Calculated properties

formula, system, method, remark, result
an adlayer of CH3O on Al/Sc-terminated Al3Sc(111), 1.16 nm² cell, rev-vdW-DF2, not checked against measurements, "mean formation energy per adsorbate (0.9 per nm², against CH4(g), H2O(g) and H2(g)) -0.58 eV; mean formation energy per adsorbate (3.4 per nm², against CH4(g), H2O(g) and H2(g)) -0.49 eV; mean formation energy per adsorbate (5.2 per nm², against CH4(g), H2O(g) and H2(g)) -0.43 eV; mean formation energy per adsorbate (6.9 per nm², against CH4(g), H2O(g) and H2(g)) -0.34 eV; mean formation energy per adsorbate (8.6 per nm², against CH4(g), H2O(g) and H2(g)) -0.24 eV; mean formation energy per adsorbate (10.3 per nm², against CH4(g), H2O(g) and H2(g)) -0.10 eV"
adsorbed CN on the Al/Rh-terminated (110) surface of RhAl, periodic surface cell of 1.01 square nanometres, rev-vdW-DF2, "not checked against measurements; may be far too high, as forms that rebuild the surface were set aside", "mean formation energy per adsorbate (11.9 per nm², against CH4(g), NH3(g) and H2(g)) 3.17 eV; mean formation energy per adsorbate (13.8 per nm², against CH4(g), NH3(g) and H2(g)) 3.63 eV"
CH₃C-covered Rh(211), periodic surface cell of 1.07 square nanometres, RPBE//rev-vdW-DF2, "the surface itself rearranges; a forced packing, past saturation", "mean formation energy per adsorbate (13.1 per nm², against CH4(g) and H2(g)) 3.65 eV"
Si adatom layer on the (110) face of molybdenum, periodic surface cell of 1.12 square nanometres, r²SCAN+rVV10//rev-vdW-DF2, -, "mean formation energy per adsorbate (16.9 per nm², against SiH4(g) and H2(g)) -0.79 eV"
adlayer of atomic Si on Si-terminated hexagonal MoSi2(10-11), periodic surface cell of 1.07 square nanometres, optB88-vdW//rev-vdW-DF2, not checked against measurements; at best metastable in rev-vdW-DF2, "mean formation energy per adsorbate (16.9 per nm², against SiH4(g) and H2(g)) 0.10 eV"
adsorbed layer of I atoms on Al-terminated Al₃Ti(110), periodic surface cell of 1.4 square nanometres, rev-vdW-DF2, not checked against measurements; the surface itself rearranges, "mean formation energy per adsorbate (8.6 per nm², against I2(g)) -1.21 eV"
an adlayer of Me-amd on Si-terminated CoSi2(111), "1.49 nm² cell, Me-amd: N,N'-dimethylacetamidinate", rev-vdW-DF2, not checked against measurements, "mean formation energy per adsorbate (0.7 per nm², against CH4(g), NH3(g) and H2(g)) 2.96 eV; mean formation energy per adsorbate (1.3 per nm², against CH4(g), NH3(g) and H2(g)) 3.09 eV; mean formation energy per adsorbate (2.0 per nm², against CH4(g), NH3(g) and H2(g)) 3.17 eV; mean formation energy per adsorbate (2.7 per nm², against CH4(g), NH3(g) and H2(g)) 3.29 eV; mean formation energy per adsorbate (3.4 per nm², against CH4(g), NH3(g) and H2(g)) 3.45 eV"
SiF overlayer on CsCl-structured RuSi(110) with both Ru and Si exposed, periodic surface cell of 0.97 square nanometres, RPBE//rev-vdW-DF2, not checked against measurements; the surface itself rearranges; at best metastable in rev-vdW-DF2, "mean formation energy per adsorbate (14.4 per nm², against HF(g), SiH4(g) and H2(g)) -0.53 eV"